[r²SCAN] FeCaBaN₂ [C2/m, monoclinic] (remark: not the ground state): enthalpy of formation = -0.69 eV per atom
[HSE06] Zr₆N₅ [C2/m, monoclinic] (remark: doubtful: it includes the strain energy of another functional's geometry): enthalpy of formation = -1.73 eV per atom